DFT results

A (010) slab of Pd2 Sc7 Se2 in Imm2, #44 (a half layer of ScSe2 termination above Sc) was studied in r2SCAN, where its work function equals 3.52 eV.